Simulation summary

compound & symmetry & case & functional & remark & ω_max(Γ) [cm⁻¹] & experiment \\
\hline
WPt & No. 123 & uniaxial strain ∥ [110]: -1.5% & EAM (force field) & without LO-TO splitting & 149 & - \\
Sb3As & No. 166 & (0001) plane strained biaxially by +1.5% & PET-OMAD-S (machine-learned potential) & without LO-TO splitting & 157 & - \\
cubic tantalum carbide & - & - & GGA-PBEsol & without LO-TO splitting & 563 & - \\
rutile TiO2 & P42/mnm & -1.6% uniaxial strain along [001] & GGA-PBE & without LO-TO splitting & 773 & unstrained TiO2 (rutile, P42/mnm): highest zone-centre phonon 24.78 THz, or 826.6 cm⁻¹ (B2g mode, Raman scattering) \\